DFT results

Crystal; Symmetry; System; Theory; Remark; Result; experimental value
Co₄B₃; #15; -; PET-OMat-S (machine-learned potential); -; "shear modulus (Hill average) 96.14 GPa; Young's modulus (Hill average) 256.8 GPa; Poisson's ratio (Hill average) 0.336; longitudinal speed of sound in a polycrystal 7.107 km/s; transverse speed of sound in a polycrystal 3.535 km/s; elastic Debye temperature 584.1 K"; -
Nb₄Ta₃N₇; #139; I4/mmm order with 57% unlike pairs; PET-OMat-S (machine-learned potential); -; "shear modulus (Hill average) 105.7 GPa; Young's modulus (Hill average) 283.6 GPa; elastic constant C11 471.7 GPa; elastic constant C12 338.0 GPa; elastic constant C13 151.6 GPa; elastic constant C33 494.6 GPa"; -
Au; Fm-3m; -; SevenNet-0 (machine-learned potential); -; "shear modulus (Hill average) 7.97 GPa; Young's modulus (Hill average) 23.45 GPa; elastic constant C11 143.6 GPa; elastic constant C12 130.3 GPa; elastic constant C44 9.01 GPa"; shear modulus 29 GPa, Young's modulus 77 GPa (293 K), C11 186 GPa (fcc), C12 162.98 GPa (single crystal, 296.5 K), C44 42 GPa (fcc)
NiCo₂PtSi₈; #12; -; GFN1-xTB (tight binding); -; "shear modulus (Hill average) 27.25 GPa; Young's modulus (Hill average) 76.44 GPa; Poisson's ratio (Hill average) 0.403; longitudinal speed of sound in a polycrystal 5.490 km/s; transverse speed of sound in a polycrystal 2.216 km/s; elastic Debye temperature 303.8 K"; -
CdLi; #227; on the lattice of LiAl; PET-OMAD-S (machine-learned potential); -; "shear modulus (Hill average) 21.06 GPa; Young's modulus (Hill average) 57.76 GPa; elastic constant C11 83.23 GPa; elastic constant C12 70.72 GPa; elastic constant C44 44.50 GPa; Poisson's ratio (Hill average) 0.371"; -
PbGeO₄; #65; -; SevenNet-l3i5+D3(BJ) (machine-learned potential); -; "shear modulus (Hill average) 67.62 GPa; Young's modulus (Hill average) 177.1 GPa; Poisson's ratio (Hill average) 0.309; longitudinal speed of sound in a polycrystal 5.548 km/s; transverse speed of sound in a polycrystal 2.914 km/s; elastic Debye temperature 424.4 K"; -
InAlO3; Cm; -; MACE-MPA-0 (machine-learned potential); -; "shear modulus (Hill average) 38.99 GPa; Young's modulus (Hill average) 102.0 GPa; Poisson's ratio (Hill average) 0.308; longitudinal speed of sound in a polycrystal 5.131 km/s; transverse speed of sound in a polycrystal 2.701 km/s; elastic Debye temperature 395.0 K"; -
Ir₂CoSi₆; #164; -; PET-OMat-S (machine-learned potential); -; "shear modulus (Hill average) 44.64 GPa; Young's modulus (Hill average) 123.2 GPa; elastic constant C11 226.6 GPa; elastic constant C12 118.2 GPa; elastic constant C13 161.6 GPa; elastic constant C33 220.7 GPa"; -
GeSi3O8; P2/m; on the lattice of ZrSi3O8; PET-MAD-S 1.6+D3(BJ) (machine-learned potential); -; "shear modulus (Hill average) 156.2 GPa; Young's modulus (Hill average) 361.6 GPa; Poisson's ratio (Hill average) 0.157; longitudinal speed of sound in a polycrystal 9.317 km/s; transverse speed of sound in a polycrystal 5.941 km/s; elastic Debye temperature 937.8 K"; -
Cd₃ZnHg₂SSe₅; #156; -; PET-OMAD-S (machine-learned potential); -; "shear modulus (Hill average) 14.98 GPa; Young's modulus (Hill average) 41.05 GPa; elastic constant C11 69.97 GPa; elastic constant C12 44.79 GPa; elastic constant C13 38.61 GPa; elastic constant C33 94.18 GPa"; -
Al₂PAs; #160; -; GFN1-xTB (tight binding); -; "shear modulus (Hill average) 33.57 GPa; Young's modulus (Hill average) 86.62 GPa; energy relative to the Cc structure 1.55 meV/atom"; -
CrZrCN; R3m; -; PET-OMat-S (machine-learned potential); not the ground state; "shear modulus (Hill average) 134.2 GPa; Young's modulus (Hill average) 337.3 GPa; elastic constant C11 425.9 GPa; elastic constant C12 150.2 GPa; elastic constant C13 142.3 GPa; elastic constant C33 367.9 GPa"; -
Co₆TiTa; #123; -; PET-OMat-S (machine-learned potential); -; "shear modulus (Hill average) 105.7 GPa; Young's modulus (Hill average) 271.4 GPa; elastic constant C11 287.0 GPa; elastic constant C12 171.5 GPa; elastic constant C13 170.4 GPa; elastic constant C33 285.2 GPa"; -
Ag₄AsCl; #166; -; PET-MAD-S 1.6 (machine-learned potential); -; "shear modulus (Hill average) 6.94 GPa; Young's modulus (Hill average) 19.74 GPa; elastic constant C11 88.80 GPa; elastic constant C12 43.00 GPa; elastic constant C13 31.46 GPa; elastic constant C33 38.11 GPa"; -
Ge₃Pb₂C₃; #156; -; PET-OMat-S (machine-learned potential); -; "shear modulus (Hill average) 39.12 GPa; Young's modulus (Hill average) 100.6 GPa; elastic constant C11 234.6 GPa; elastic constant C12 58.79 GPa; elastic constant C13 7.26 GPa; elastic constant C33 133.7 GPa"; -
high-pressure rhombohedral KO₃Cl; -; -; DFT-LDA; -; "shear modulus (Hill average) 16.48 GPa; Young's modulus (Hill average) 41.35 GPa; elastic constant C11 64.97 GPa; elastic constant C12 19.69 GPa; elastic constant C13 21.46 GPa"; -